Calculated properties

* TaRhSn (F-43m): WC calculated band gap 1.07 eV
* Cu$_2$GaTi (P4/mmm, no. 123): HSEsol (remark: doubtful: it relaxed to a cell whose proportions differ from the given one's by over 8%) calculated band gap 0.00 eV
* ordered In$_{0.5}$Ga$_{0.5}$P$_{0.75}$Sb$_{0.25}$ (R3m, no. 160), on the lattice of In2Ga2As3Sb: HSE06 calculated band gap 0.00 eV
* CaOSrTe (P6$_3$mc, no. 186): HISS calculated band gap 2.55 eV
* IrLiSnZr (F-43m, no. 216): B3PW91 calculated band gap 2.61 eV
* AsCoO$_4$ (C2/m, no. 12), at 2 GPa: rVV10 calculated band gap 1.13 eV
* ordered Mg$_{0.25}$Cd$_{0.75}$Se$_{0.5}$Te$_{0.5}$ (Amm2, no. 38): HSE06 calculated band gap 1.67 eV
* ordered ZnSn$_{0.5}$Si$_{0.5}$As$_2$ (I-4, no. 82): LDA calculated band gap 0.41 eV
* Ga$_2$Ni$_3$W (P4/mmm, no. 123): MS0 calculated band gap 0.00 eV
* V2Cr3 (I4/mmm), -1% biaxial strain in the (110) plane: LDA calculated band gap 0.00 eV
* CrRuVZr (P4mm, no. 99), on the lattice of TaZrCrRu: r²SCAN (remark: doubtful) calculated band gap 0.00 eV
* bismuth selenide chloride (P6$_3$mc, no. 186), on the lattice of BiTeCl: vdW-DF-cx calculated band gap 1.19 eV
* chalcopyrite cadmium tin diarsenide: HSE06 calculated band gap 0.23 eV [experiment: band gap = 0.26 eV (chalcopyrite, 0 K)]
* AgCu$_2$Ta (P4/mmm, no. 123): rSCAN calculated band gap 0.00 eV
* Li$_2$SrTe$_2$ (P-3m1, no. 164): DD-r²SCANH calculated band gap 3.72 eV
* ordered In$_{0.8}$Al$_{0.2}$Sb$_{0.6}$As$_{0.4}$ (Imm2, no. 44): HSEsol calculated band gap 0.56 eV